C12H10N2PtS2 (space group C2/c, #15)
functional: r2SCAN+rVV10 shifted to the HSE06 gap
index of refraction along b at a wavelength of 589 nm: 0.00
index of refraction at 589 nm almost perpendicular to the ab-plane: 1.74
principal refractive index at 589 nm (9° from a): 2.60

Sr3ZrV2O9 (space group C2, #5)
functional: r2SCAN+U shifted to the HSE06 gap
principal refractive index at 589 nm (22° from a): 2.29
index of refraction along b at a wavelength of 589 nm: 2.36
refractive index n for 589 nm light polarised at 23° to the c axis: 2.39

Ba4N2ClF (space group R-3m, #166)
functional: r2SCAN+rVV10 shifted to the HSE06 gap
ordinary-ray index of refraction at a wavelength of 589 nm: 2.42
c-axis refractive index at 589 nm: 2.38

C14H19NO3S (space group P-1, #2)
functional: r2SCAN+rVV10 shifted to the HSE06 gap
principal refractive index at 589 nm (49° from a): 1.61
refractive index at 589 nm for light polarized at 38° to b: 1.80
principal refractive index at 589 nm (41° from a): 1.82